DFT results

formula & system & functional & remark & log10 of the uptake rate ratio of Ru(0001) to SiOCH at 250 °C & log10 of the uptake rate ratio of Ru(0001) to SiOCH at 350 °C \\
\hline
clean Ru(0001) vs. methylated amorphous SiO$_{2}$ as a proxy for SiOCH, with Si-CH$_{3}$ and OH densities of 2.8 and 1.4 nm⁻² & initial uptake of bis(ethylcyclopentadienyl)ruthenium after the inhibitor benzotriazole (100 Pa; a full layer wherever it stays), precursor partial pressure 10 Pa & transition-state theory on optB88-vdW//r2SCAN+rVV10 (no better than guessing on published processes) & r2SCAN+rVV10 missed its lab check on sticking probabilities; first steps on ideal surfaces, not a film's selectivity; one patch of a glass that a learned potential made; the slab may have a lower form; this approach missed its lab check on selectivity; uptake on Ru(0001) may be too high; uptake on SiOCH may be too high & 14.7 & 12.2 \\